{"formula": "HfRh2Ga", "sg": "P4/mmm", "case": "Pd substituting for Rh, 1 in 16", "xc": "r2SCAN", "average DOS within approximately ±0.4 eV of the Fermi level [states/eV per atom]": 0.500}
{"formula": "Co₄Ni₃Ag", "sg": "P2/m", "xc": "r2SCAN", "average DOS within approximately ±0.4 eV of the Fermi level [states/eV per atom]": 0.896, "spin polarization near the Fermi level [%]": -69.92, "largest local magnetic moment (spin contribution) [Bohr magnetons]": 2.034}
{"formula": "Rh3Sn", "sg": "Fmmm", "xc": "PBEsol", "remark": "doubtful: it relaxed to a cell whose proportions differ from the given one's by over 8%", "average DOS within approximately ±0.4 eV of the Fermi level [states/eV per atom]": 1.081, "Hill shear modulus [GPa]": 91.29, "Young's modulus (Voigt–Reuss–Hill average) [GPa]": 242.2, "c11 [GPa]": 324.1, "c12 [GPa]": 180.8, "c13 [GPa]": 188.5}
{"formula": "Ag7In", "sg": "Fm-3m", "case": "Cd substituting for In, 1 in 4", "xc": "r2SCAN+rVV10", "average DOS within approximately ±0.4 eV of the Fermi level [states/eV per atom]": 0.245}
{"formula": "MoPt₂Si₃", "sg": "Pmc2₁", "case": "Ag_Pt center (10-fold site), 1/8 substitution", "xc": "r2SCAN", "average DOS within approximately ±0.4 eV of the Fermi level [states/eV per atom]": 0.239}
{"formula": "luzonite Cu₃AsS₄", "case": "I_S center, 1/16 substitution", "xc": "TASK", "average DOS within approximately ±0.4 eV of the Fermi level [states/eV per atom]": 0.273}
{"formula": "Pd₂Au₇CuSn₆", "sg": "Pm", "case": "Ag_Au center (site 6 of 7), 1/14 substitution", "xc": "HSE06", "average DOS within approximately ±0.4 eV of the Fermi level [states/eV per atom]": 0.290}
{"formula": "TiIr₂Al₈", "sg": "Immm", "case": "Pb_Al center (next to 7 Al, 3 Ir and 1 Ti), 2.5% Pb doping", "xc": "r2SCAN", "remark": "doubtful: the average over energy may be far from the value at the Fermi level itself, and can even change the other way", "average DOS within approximately ±0.4 eV of the Fermi level [states/eV per atom]": 0.300}
{"formula": "PtAuCu₆", "sg": "P4/mmm", "case": "Ni_Pt center, 1/4 substitution", "xc": "SOGGA", "average DOS within approximately ±0.4 eV of the Fermi level [states/eV per atom]": 0.319}
{"formula": "VSn₄S₃Se₇", "sg": "P3m1", "xc": "HSE06+D3(BJ)", "average DOS within approximately ±0.4 eV of the Fermi level [states/eV per atom]": 0.154, "spin polarization near the Fermi level [%]": 39.37, "largest local magnetic moment (spin contribution) [Bohr magnetons]": 1.891}
{"formula": "Mn₃Al₂Si₃", "sg": "P-1", "case": "Sb_Si center (next to 1 Al and 6 Mn), 1/12 substitution", "xc": "r2SCAN", "remark": "doubtful: the cells may be in different spin or electronic states, so their differences needn't come from the stated change", "average DOS within approximately ±0.4 eV of the Fermi level [states/eV per atom]": 0.371, "spin polarization near the Fermi level [%]": -60.36, "largest local magnetic moment (spin contribution) [Bohr magnetons]": 2.194}
{"formula": "Ta₆NbN₇", "sg": "Amm2", "case": "Nᵢ⁰ center, supercell of 28 atoms", "xc": "r2SCAN+SOC", "average DOS within approximately ±0.4 eV of the Fermi level [states/eV per atom]": 0.151}
{"formula": "Sc₄AlSeS₂", "sg": "P2/m", "xc": "r2SCAN", "average DOS within approximately ±0.4 eV of the Fermi level [states/eV per atom]": 0.406}
{"formula": "BaCaCuO₃", "sg": "C2/m", "xc": "r2SCAN+D3(BJ)-ATM", "average DOS within approximately ±0.4 eV of the Fermi level [states/eV per atom]": 0.123}
{"formula": "YAg₇Al₅", "sg": "C2", "case": "Ag_Al⁰ center (site 2 of 3), supercell of 26 atoms", "xc": "r2SCAN+SOC", "average DOS within approximately ±0.4 eV of the Fermi level [states/eV per atom]": 0.306}
{"formula": "RuAsO₄", "sg": "I4₁md", "case": "S_O center (next to 2 As and 1 Ru), 1/16 substitution", "xc": "r2SCAN", "average DOS within approximately ±0.4 eV of the Fermi level [states/eV per atom]": 0.366}